TlSi₃As₃ [Pbam] was studied in r2SCAN+rVV10, where its principal EFG component Vzz at the Tl site equals 11.8 ×10²¹ V/m² and its asymmetry parameter η of the Tl EFG tensor equals 0.37.